Crystal	Symmetry	System	Theory	Computed band gap [eV]
ZnHg₃TeSe₃	Cm	-	hybrid DFT (HSE06)	0.24
Ta₂V₄FeIr	Pm	-	optPBE-vdW	0.00
La2Al3LuO9	P3m1	-	DFT (r2SCAN)	3.16
Hg₂ZnS₂Se	I4mm	constrained to the Cd₂ZnS₂Se lattice	DFT (LDA)	0.00